rev-vdW-DF2 run on gallium monophosphide (P-6m2) finished: calculated smallest direct gap = 0.788 eV [experimental value: GaP (zincblende, F-43m): smallest direct gap = 2.78 eV (300 K)]
MACE-MPA-0 (machine-learned potential) run on NbTaC2 (Ama2) finished: K0 = 315 GPa